Calculated properties

## gas-phase ligand metathesis Sb(N(CH₃)₂)3 + BH₃ → SbH(N(CH₃)₂)2 + BH₂N(CH₃)₂
ωB97X-D3(BJ) results
new Sb–H bond length in the first product: 1.71 Å
Sb–H Mayer bond order in the first product (new bond): 0.96
q_Sb (Hirshfeld, product 1): 0.37 e
length of the new boron–nitrogen bond in the second reaction product: 1.39 Å
B–N Mayer bond order in the second product (new bond): 1.45
Hirshfeld partial charge q(B) in the second product: 0.10 e